DFT results

CsRb3Au4 (P4/mmm) was studied in PBE, where its compression modulus equals 11 GPa.

TeSe3O12 (P-1) was studied in PBE, where its alloy formation enthalpy from the Pnma parent compounds TeO3 and SeO3 equals 11.54 meV/atom.

The (11-20) surface of Al5P3As2 (R3m) (3.9 Å film) was studied in r2SCAN, where its E_vac − E_VBM equals 6.13 eV.

TaMo3 intermetallic (Fm-3m) was studied in PBEsol, where its volume per atom equals 15.8 A^3/atom.